Calculated properties

Within DFT-r2SCAN, a neutral vacant Ti site in TiMo2Al2 (P4/mbm) (supercell size: 30 atoms, reference: pure elements) is found to have an energy of formation of 3.38 eV.